Q: What does r2SCAN on HSE06 geometries give for B on N's site next to a vacancy of N in h-BN (P63/mmc) (at the measured lattice, charge 0, spin 1/2, about Cs symmetry)?
A: The total spin-up minus spin-down population of the B atoms is 0.82 electrons and the total spin-up minus spin-down population of the N atoms is 0.18 electrons.